Simulation summary

OH-terminated α-cristobalite SiO2(101) bearing 4.9 single Si–OH groups per square nanometer, surface O atom (bonded to Si, and to Sb of the adsorbate; 0.4 Å below the adsorbate-free surface's top heavy atom) beside the adsorbed product of the step O-Sb(OEt)2* + Se(SiMe3)2 → O-Sb(OEt)(Se(SiMe3))* + SiMe3(OEt) (earlier: Sb(OEt)3 binds at O-H and loses OEt as EtOH), coverage 0.61 per nm² by PBEsol ΔSCF on r²SCAN+rVV10 geometries (remark: its lab check passed, but had no case like this; the product may have lower forms; less sure, as electrons probably drifted into a level that the hole pulls down) -> O 1s core ionization energy (relative to the vacuum level of the surface with no adsorbate, calibrated using one experimental peak) 536.84 eV, O 1s BE shift from the substrate signal -1.10 eV
RuO(CH2CHCHCH2)* dissociation to Ru(CH2CHCHCH2)* + O* on O/Ru(10-15) with an initial coverage of 8.9 O atoms/nm², 1.35 nm² cell by RPBE//rev-vdW-DF2 (remark: the layer rearranges into a higher form than its reference, and a lower one may exist; the search may have missed a lower arrangement of the layer) -> ETS − EIS, with the adsorbed reactant as initial state 1.16 eV, reverse barrier height, Eb,rev, from products at infinite separation on the surface 1.51 eV
HfO2 (Pca21), Y on Hf's site next to Zr on Hf's site, charge +1, spin 1, about C1 symmetry, nucleus: Zr with 7 O at 2.03 to 2.26 Å, part of the defect, 4.37 Å from the atom with the most spin by DD-PBE0 on HSE06 geometries (remark: the isotropic part is numerically unsure by about 3 MHz; the electron may be partly the host's own; the isotropic part lacks core polarization) -> ⁹¹Zr Fermi contact term A_iso -0.06 MHz
reaction Si2H6* → 2 SiH3* on Ru/Si-terminated CsCl-type RuSi(110) precovered with 7.2 Cl per nm², 0.97 nm² cell by RPBE//rev-vdW-DF2 (remark: the surface itself rearranges; the layer rearranges into a higher form than its reference, and a lower one may exist; any barrier to entering the layer is left out) -> apparent activation barrier, referenced to the gas-phase reactant 0.54 eV
zinc telluride, substitutional copper on the zinc site (Cu_Zn), in its lowest form at each charge by HSE06 (remark: not checked against measurements) -> (0/-) acceptor level above the valence band 0.19 eV, pressure coefficient of ε(0/-1) − EV -8 meV/GPa, pressure derivative of the (0/-1) level depth below the conduction-band minimum 117 meV/GPa; vs experimental value: ZnTe (F-43m): defect level above the valence band = 148 meV (for Cu, acceptor)
Ti interstitial in a-AlN, charge +1, Fermi level at mid-gap, mean over cells' lowest sites by r²SCAN+rVV10 on r²SCAN geometries (remark: not checked against measurements; a learned potential made the glass; an electronic state is unsure) -> solution energy with respect to elemental bulk Ti 0.12 eV, solution energy relative to a free Ti atom -4.76 eV
aluminum nitride, substitutional lithium on the aluminum site (Li_Al), charge +1, spin 3/2, about C3v symmetry, nucleus: N with 4 Al at 1.88 to 1.90 Å, 2.93 Å from the atom with the most spin, mean of 6 alike by PBEsol on HSE06 geometries -> ¹⁴N isotropic hyperfine coupling constant 0.48 MHz, ¹⁴N anisotropic hyperfine constant b (A∥ = a + 2b) 1.03 MHz, ¹⁴N NQCC 0.27 MHz, Voronoi atomic spin population ρ 0.059 electrons
the reaction CoH(PF3)4* → CoH(PF3)3* + PF3* on Co/Si-terminated CoSi2(110) by rev-vdW-DF2 (remark: this method missed its lab check) -> ETS − EIS, with the adsorbed reactant as initial state 1.46 eV, apparent activation barrier, referenced to the gas-phase reactant 0.91 eV
reaction Si3H8* → SiH3SiH2* + SiH3* on Si-terminated C54-TiSi2(111) precovered with 3.7 N(CH3)2 per nm², 1.36 nm² cell by rev-vdW-DF2 (remark: not checked against measurements; an adsorbed state may be short-lived; it may split as it lands) -> reaction energy relative to isolated adsorbed species, without coadsorbate interactions -0.04 eV
amorphous In-Ga-Zn oxide (In:Ga:Zn = 5:1:3), O atom (neighbours Zn at 1.91 Å (which has 4 O), Zn at 1.97 Å (4 O), In at 2.20 Å (4 O), In at 2.33 Å (4 O); 2.63 Å from the defect) at an O vacancy with one H 2.5 Å away (charge -1; as H on metal; the missing O was bonded to 3 In and 1 Zn; the metals nearest to the vacant site are In at 1.6 Å, In at 1.8 Å, Zn at 2.7 Å, In at 2.7 Å and In at 3.3 Å) by r²SCAN ΔSCF (remark: not checked against measurements; a learned potential made the glass; metals trap two of the electrons, and in HSE06 such forms are almost never as stable as charge +1; without the cell's charged background, about 0.2 eV higher per unit of positive charge) -> O 1s XPS binding energy shift vs. the mean over O atoms in the defect-free film -0.54 eV
Ga2O3 in the amorphous state, Ga atom (bonded to 5 O; 3.63 Å from the defect) at an O vacancy holding two H (charge +2; as one H on metal and a hydroxyl; the missing O was bonded to 3 Ga; nearest metals Ga at 1.8 Å, Ga at 1.8 Å, Ga at 2.3 Å, Ga at 2.9 Å and Ga at 3.3 Å) by r2SCAN (remark: such values missed their lab check; a learned potential made the glass) -> ⁷¹Ga QCC (C_Q) 18.9 MHz, η (EFG) 0.59
hafnium carbide (Fm-3m, cubic), substitutional rhodium on the carbon site (Rh_C), rich limits set by the pure elements or spontaneous vacancies, ignoring other compounds by PBEsol on r²SCAN geometries (remark: not checked against measurements) -> heat of solution of bulk rhodium at the Hf-rich limit 3.76 eV, heat of solution of bulk rhodium at the C-rich limit 4.98 eV
zinc oxide, copper–vacancy defect pair (Cu_Zn–V_O), net spin 1 μB at charge +2 and 0 μB at charge +1 by HISS + one-dimensional multiphonon theory with HSE06 coupling (remark: from an extrapolated curve; such values missed their lab check badly, and real capture can be far faster) -> hole trapping cross-section at room temperature, direct multiphonon mechanism, trap charge +1 before capture 4.8e-22 cm²
amorphous In-Ga-Zn oxide (In:Ga:Zn = 1:4:1), O atom (bonded to 2 Ga and 1 Zn; 3.43 Å from the defect) at an O vacancy (charge +2; the missing O was bonded to 2 Ga and 2 Zn; nearest metals Ga at 2.0 Å, Zn at 2.4 Å, Ga at 2.8 Å, Zn at 2.9 Å and Zn at 3.3 Å) by LAK on r²SCAN geometries (remark: such values missed their lab check; a learned potential made the glass) -> ¹⁷O quadrupole coupling constant (C_Q) 3.04 MHz
BN (F-43m), Be on B's site next to interstitial H, in its lowest form at each charge by r2SCAN (remark: the pair may not be bound; not checked against measurements) -> P_min (q = -2, EF at VBM), lowest principal value of the elastic dipole tensor Pij (P > 0 for expansion) 15.2 eV, P2 (principal elastic dipole components ordered P1 ≤ P2 ≤ P3, positive = expansive), q = -2, EF = E_VBM 18.5 eV, maximum principal elastic dipole, charge -2, EF − E_VBM = 0 (positive for expansion) 24.3 eV
scandium-containing Σ = 3 (110) twist boundary in body-centred cubic Mo, 1.19 solute atoms per nm² by r2SCAN (remark: this method missed its lab check; the solute's site lies off the boundary plane) -> min. E_seg, E(most stable segregation site) − E(most stable site in bulk Mo) 0.12 eV